DFT results

solid Gd(C13H28N3)(C5H5)2 (C13H28N3 has SMILES CC(C)N=C([N-]C(C)C)N(C(C)C)C(C)C), molecular crystal, space group P21/c, 4 formula units per primitive cell, hypothetical packing copied from the Y analogue by rev-vdW-DF2 → mean Gd-N bond length 2.354 Å, mean Gd-C bond length 2.690 Å, shortest intermolecular C-H contact 2.63 Å, shortest intermolecular H-H contact 2.20 Å, shortest intermolecular C-C contact 3.60 Å